Simulation summary

Calculations on Au4InSb3 (Cm) with DFT (PBEsol) yield a formation energy per atom of -0.10 eV per atom.
Calculations on V4Co5 (I4/mmm) with r2SCAN meta-GGA yield a formation energy per atom of -0.03 eV per atom.
With r²SCAN+D3(BJ)+SOC, we obtain for HfZr4C4N (I4/mmm) (remark: doubtful: it includes the strain energy of another functional's geometry) a formation energy per atom of -1.30 eV per atom.
Calculations on orthorhombic ordered Hg0.6Zn0.4Te (Imm2, No. 44) with DFT (PBEsol) yield a formation energy per atom of -0.24 eV per atom.
With r2SCAN meta-GGA, we obtain for tetragonal AlCu2Pt (I-4m2, No. 119) a formation energy per atom of -0.51 eV per atom.
With SCAN, we obtain for monoclinic NbPtSn2Te8 (P2/m, No. 10) (remark: doubtful: it includes the strain energy of another functional's geometry) a formation energy per atom of -0.22 eV per atom.
Calculations on monoclinic Pb4S3Se2Sn (Cm, No. 8) with BEEF-vdW (remark: doubtful: it includes the strain energy of another functional's geometry) yield a formation energy per atom of -0.58 eV per atom.
Calculations on orthorhombic Ir5Ti (Cmmm, No. 65) with PET-OMAD-S (machine-learned potential) yield a formation energy per atom of -0.45 eV per atom.
Calculations on triclinic Ni2SeTe2 (P-1, No. 2) with HSE06 hybrid DFT (remark: doubtful: it includes the strain energy of another functional's geometry) yield a formation energy per atom of -0.16 eV per atom.
Calculations on Ir2Pd2Co3NiSi4 (Fmm2) with SevenNet-l3i5 (machine-learned potential) yield a formation energy per atom of -0.55 eV per atom.
With r2SCAN meta-GGA, we obtain for monoclinic La4O4S3Se (Cm, No. 8) (remark: doubtful: it includes the strain energy of another functional's geometry) a formation energy per atom of -2.92 eV per atom.
With r²SCAN+SOC, we obtain for monoclinic Ba3Ge2Zn4 (C2/m, No. 12) (remark: doubtful: it includes the strain energy of another functional's geometry) a formation energy per atom of -0.45 eV per atom.
With WC, we obtain for hexagonal C2MoNb (P-62m, No. 189) a formation energy per atom of -0.21 eV per atom.
Calculations on monoclinic ordered Mg0.2Zn0.8Se0.2Te0.1S0.7 (Pm, No. 6) with HSE06 hybrid DFT (remark: doubtful: it includes the strain energy of another functional's geometry) yield a formation energy per atom of -0.98 eV per atom.
With r2SCAN meta-GGA, we obtain for tetragonal AgNTi2Zr (P4/mmm, No. 123) a formation energy per atom of -0.85 eV per atom.
With HSE06 hybrid DFT, we obtain for ε-Au3In (remark: doubtful: it includes the strain energy of another functional's geometry) a formation energy per atom of -0.15 eV per atom.
Calculations on KLaS2 (R-3m) with r²SCAN+D3(BJ) yield a formation energy per atom of -2.28 eV per atom.
With BEEF-vdW, we obtain for orthorhombic Ag3La2Mg3Y (Amm2, No. 38) a formation energy per atom of -0.25 eV per atom.
Calculations on orthorhombic Al2Ni (Immm, No. 71) with HSE06 hybrid DFT (remark: doubtful: it includes the strain energy of another functional's geometry) yield a formation energy per atom of -0.44 eV per atom.
With r2SCAN meta-GGA, we obtain for KCd2F5 (Immm) a formation energy per atom of -2.60 eV per atom.
With HSE06 hybrid DFT, we obtain for orthorhombic Cs2MgSi (Cmcm, No. 63) a formation energy per atom of 0.07 eV per atom.
Calculations on orthorhombic Al5Co2Ni2Rh (Amm2, No. 38) with DFT-LDA (remark: doubtful: it includes the strain energy of another functional's geometry) yield a formation energy per atom of -0.74 eV per atom.
With r2SCAN meta-GGA, we obtain for monoclinic CoPdSb4 (P2_1/c, No. 14) a formation energy per atom of -0.17 eV per atom.
Calculations on tetragonal AlZn (P4/mmm, No. 123) with r2SCAN meta-GGA yield a formation energy per atom of 0.04 eV per atom.
Calculations on monoclinic ordered In0.25Ga0.75Te0.5Se0.5 (Cm, No. 8) with rev-vdW-DF2 yield a formation energy per atom of -0.38 eV per atom.
Calculations on Ti3VZnAlC2 (Cm) with MACE-MPA-0 (machine-learned potential) yield a formation energy per atom of -0.62 eV per atom.
Calculations on InGaS2 (C2/c) with WC yield a formation energy per atom of -0.54 eV per atom.
Calculations on Zr2GaC (R-3m) with PET-MAD-S 1.6 (machine-learned potential) yield a formation energy per atom of -0.85 eV per atom.
Calculations on hexagonal AgInSr (P-62m, No. 189) with vdW-DF-cx (remark: doubtful: it includes the strain energy of another functional's geometry) yield a formation energy per atom of -0.43 eV per atom.
With DFT (PBEsol), we obtain for tetragonal Al4Co6CuNi (I4/mmm, No. 139) a formation energy per atom of -0.30 eV per atom.
Calculations on rhombohedral Pt3RhSc3 (R-3, No. 148) with r2SCAN meta-GGA yield a formation energy per atom of -1.21 eV per atom.
With r2SCAN meta-GGA, we obtain for triclinic ordered BaSn0.75Si0.25Ge (P1, No. 1) a formation energy per atom of -0.58 eV per atom.